* Ir$_{6}$SiGe (space group I$\bar{4}$2m), +2.25% [001] uniaxial strain: GGA-PBEsol lowest optical phonon frequency at Γ (imaginary shown as negative) 65.23 cm⁻¹
* ZnGa4P4S (space group R3m): HSE06 hybrid DFT (remark: without LO-TO splitting) highest phonon wavenumber at q = 0 (without LO–TO splitting) 387 cm⁻¹
* VSnS$_{2}$Se$_{2}$ (space group Pm), at 6 GPa: OFR2 theoretical band gap E$_{g}$ 0.00 eV
* Pd$_{3}$PtGe$_{4}$ (space group Pm): r2SCAN meta-GGA cell volume per atom 16.2 Å3/atom